Computed values

When a H interstitial defect (H_i) in rhombohedral TlBiS2 (thallium bismuth sulfide) (R-3m) (in the growth regime where the defect forms most readily) is calculated with r²SCAN+rVV10 with HSE06 band edges (remark: further charges may be stable), the formation energy (E_F = E_g/2) is 1.33 eV.
We ran r²SCAN with HSE06 band edges on an Y antisite on the Sc site (Y_Sc) in orthorhombic Y3ScO6 (yttrium scandium oxide) (Cmc21) (in the growth regime where the defect forms most readily) and found that its formation energy (E_F = E_g/2) is 0.38 eV.